* cubic ZrSiO$_{4}$ (F$\bar{4}$3m, No. 216): PBE0@PBE theoretical band-gap energy 7.25 eV; vs experiment: ZrSiO4 (phase not stated): band gap = 6.5 eV (approximate)
* Cd4SSeTe2 (Pm), uniaxial [010] strain of +1%: r²SCAN theoretical band-gap energy 0.53 eV
* MgNi2Si (P63/mmc): PBEsol theoretical band-gap energy 0.00 eV
* tetragonal TiTaC$_{2}$ (P4/mmm, No. 123), +1% axial strain in the [100] direction: WC theoretical band-gap energy 0.00 eV
* sinoite (Si$_{2}$N$_{2}$O), +1.2% biaxial strain parallel to (001): GW (G0W0@PBEsol) theoretical band-gap energy 6.90 eV
* cubic Ba$_{2}$TiSnO$_{6}$ (Fm$\bar{3}$m, No. 225): PBE theoretical band-gap energy 2.55 eV
* hexagonal TiAl (P$\bar{6}$m2, No. 187), +0.8% biaxial strain parallel to (11$\bar{2}$0): PBEsol theoretical band-gap energy 0.00 eV; vs experiment: unstrained TiAl (phase not stated): band gap = 0 eV (metallic, no gap)
* orthorhombic BiSbO$_{2}$Te$_{2}$ (Cmmm, No. 65), under 6 GPa pressure: PBE theoretical band-gap energy 0.00 eV
* tetragonal RbAgF$_{3}$ (I4/mcm, No. 140): PBE theoretical band-gap energy 0.00 eV
* hexagonal B$_{6}$N$_{5}$As (P$\bar{6}$2m, No. 189): HSE06@PBE theoretical band-gap energy 1.51 eV
* hexagonal Zr$_{6}$FeTe$_{2}$ (P$\bar{6}$2m, No. 189): AM05 theoretical band-gap energy 0.00 eV
* orthorhombic Zn$_{4}$SSe$_{2}$Te (Pmm2, No. 25), +2% [100] uniaxial strain, lateral dimensions fixed: PBE theoretical band-gap energy 1.03 eV
* monoclinic HfZrN$_{2}$ (C2/m, No. 12): MS2 theoretical band-gap energy 0.00 eV
* orthorhombic Ni$_{8}$GeSi$_{3}$ (Imm2, No. 44), under 4 GPa pressure: AM05 theoretical band-gap energy 0.00 eV
* Hf3TiO8 (P-42m), on the lattice of Hf3ZrO8: GW (G0W0@PBE) theoretical band-gap energy 5.33 eV
* orthorhombic CdSn$_{2}$CuO$_{4}$ (Pmm2, No. 25), under 6 GPa pressure: PBE+rVV10L theoretical band-gap energy 0.00 eV